First-principles data

Q: What does r2SCAN on r2SCAN+rVV10 geometries give for a surface O atom (bonded to 2 Si, and to Ta of the adsorbate; 0.9 Å below the adsorbate-free surface's top heavy atom) beside intact adsorbed TaCl5 on amorphous SiO2 with 4.1 Si-CH3 per nm² (coverage 0.69 per nm²) (remark: one small patch, and a learned potential made the glass)?
A: The Bader atomic charge q(O) in the electronic ground state is -1.61 e and the O Bader charge (core-hole state, incl. hole charge) is -0.94 e.